C₁₂H₈CdN₂O₄S (P4̄2₁m, tetragonal); DFT-HSE06; electronic part of the relative permittivity (εel): 2.79; real part of the refractive index: 1.67; refractive index anisotropy (Δn): 0.389; reflectivity below the band gap: 0.063; electronic polarizability αe: 30.0 Å³ per formula unit
TiSnS3 (Pnma); r²SCAN+rVV10; rms vibrational amplitude of S in the a direction at 298 K: 0.126 angstrom; u_rms(S) along b at 298 K: 0.091 angstrom; rms thermal displacement of S atoms parallel to c at 298 K: 0.103 angstrom